Calculated properties

Within HSE06 hybrid DFT, wurtzite Al0.67Sc0.33N with Zn on 8.33% of the cation sites and O on 8.33% of the anion sites (stress-free, one quasi-random Al28Sc16Zn4N44O4 cell, single domain) (remark: not checked against measurements) is found to have an elastic stiffness coefficient c11 (Voigt notation) of 301 GPa, an elastic stiffness coefficient c12 (Voigt notation) of 153 GPa, an elastic stiffness coefficient c13 (Voigt notation) of 128 GPa, an elastic stiffness coefficient c33 (Voigt notation) of 181 GPa and an elastic stiffness coefficient c44 (Voigt notation) of 102 GPa.
The reaction O-H* + Hf(MeCp)2Me2 → O-Hf(MeCp)2Me* + CH4 (Hf(MeCp)2Me2 = dimethylbis(methylcyclopentadienyl)hafnium) at a full inhibitor layer of aniline (bound by aniline + OH* → C6H6N* + H2O; 4.2 per nm²), less one molecule per cell, on amorphous HfO₂ with 6.7 OH per 100 Å² of surface (1.19 nm² surface unit cell, gas-phase pressure of 10 Pa) was studied in transition-state theory on r²SCAN+rVV10 (remark: not checked against measurements; a surface atom is drawn up, over an unknown barrier; an unconfirmed saddle; one patch of a glass that a learned potential made; with estimated vibrations), where its common logarithm of the net per-site reaction rate in s⁻¹ at 150 °C, competition from other reactions ignored equals -19.7, its common logarithm of the net per-site reaction rate in s⁻¹ at 250 °C, competition from other reactions ignored equals -16.5 and its common logarithm of the net per-site reaction rate in s⁻¹ at 350 °C, competition from other reactions ignored equals -14.4.
Within r²SCAN+SOC, PdHg [P2₁3] (at the r2SCAN equilibrium geometry) is found to have a Sharvin conductance per unit area through the (001) plane of 0.535 ×10¹⁵ S/m², a Sharvin conductance per unit area through the (110) plane of 0.540 ×10¹⁵ S/m² and a Sharvin conductance per unit area through the (111) plane of 0.545 ×10¹⁵ S/m².
Within ωB97M-V/SMD//B3LYP-D4, Si(OH)₃–OC₂H₅ in aqueous solution (pre-attack state, target bond denoted by the dash) is found to have a WBI(Si–O_leaving) of 0.74, a net atomic charge of the silicon centre from intrinsic atomic orbitals of 1.95 e, a partial charge on the leaving oxygen from intrinsic atomic orbital analysis of -0.77 e, an ε_HOMO of -10.734 eV and a LUMO energy (may be a diffuse state) of 0.693 eV.
the surface step AlH(CH₃)₂Cl* + Rh(CO)₂* → Al(CH₃)₂Cl* + RhH(CO)₂* on the Al/Rh-terminated (110) face of RhAl was studied in harmonic transition-state theory on optB88-vdW//rev-vdW-DF2 (remark: the same calculation in rev-vdW-DF2 missed its lab check on barriers; the saddle has no imaginary mode on a rigid slab; the barrier may be far too high, as the path may not begin at the reactant's lowest pose), where its log10 of the reverse rate constant in s⁻¹ at 300 °C, per site at unit coverages equals 8.1.
Within ωB97M-V without VV10//ωB97X-D3(BJ), gaseous SiCp (name: (cyclopentadienyl)silicon) is found to have a μ of 0.98 D.
Within r2SCAN meta-GGA, an interstitial boron atom in 4H-silicon carbide (most stable geometry for each charge state) (remark: not checked against measurements) is found to have a (2+/+) defect level above the top of the valence band of 1.07 eV, a pressure derivative of the (+2/+1) level position above the valence-band maximum of -1 meV/GPa and a pressure coefficient of the (+2/+1) transition level relative to the conduction band, as depth below the CBM of 3 meV/GPa.
the reaction SiCl* → Cl* + Si* on Si-terminated ZrSi2(021) (axes c < a < b) was studied in rev-vdW-DF2 (remark: this method missed its lab check), where its activation energy from the adsorbed reactant equals 0.64 eV.
the elementary step CHCHCO* + O* → CCHCO* + OH* on Ni(111) was studied in r²SCAN+rVV10//rev-vdW-DF2 (remark: the same calculation in rev-vdW-DF2 missed its lab check), where its reaction barrier referenced to the separately adsorbed reactants equals 1.31 eV.
Within PBEsol + Boltzmann transport with a constant mean free path, A15 Nb₃Os (at the r2SCAN equilibrium geometry) (remark: the same calculation in r2SCAN missed its lab check) is found to have a low-field ordinary Hall constant at 295 K (positive if hole-like) of 0.601 ×10⁻¹⁰ m³/C.
an adlayer of atomic Ni on Ni-terminated δ-Ni2Si(100) (axes b < a < c) (supercell area of 1.05 nm²) was studied in r²SCAN+rVV10//rev-vdW-DF2 (remark: not checked against measurements; the surface itself rearranges; lies above a mixture of thinner and denser layers in rev-vdW-DF2; may include the slab's own magnetism), where its average formation energy per adsorbed species at 19.1 per square nanometre, referred to solid nickel equals 0.25 eV.
Within CCSD(T)//ωB97X-D3(BJ), the gas-phase dissociative electron attachment e⁻ + InEtCl → InEt + Cl⁻ (remark: not checked against measurements) is found to have a thermochemical threshold at 0 K of -0.72 eV.